Computed values

NaSb (space group No. 14) / r²SCAN+rVV10 / theoretical band gap: 0.7 eV; vs experimental value: band gap 0.82 eV
Sn7Ti3O20 (space group No. 65) / HSE06 / theoretical band gap: 3.8 eV
Zn3HgTe4 (space group No. 31) / evGW0 / theoretical band gap: 1.9 eV
BiLuO4 (space group No. 90) / B3LYP / theoretical band gap: 2.4 eV
Ga2Cu2SeS3 (space group No. 5) / HSE06 / theoretical band gap: 1.9 eV; vs experimental value: CuGaS1.5Se0.5 (alloy, I-42d): optical gap 2.14 eV (absorption)
ZnAg2SiS4 (space group No. 7) / DD-r²SCANH with spin-orbit coupling / theoretical band gap: 3.4 eV; vs experimental value: band gap 3.28 eV (monoclinic, direct)
KBiClF3 (space group Pbca) / G0W0 with spin-orbit coupling / theoretical band gap: 6.7 eV
GaNb4C2 (space group No. 63) / r2SCAN / theoretical band gap: 0.0 eV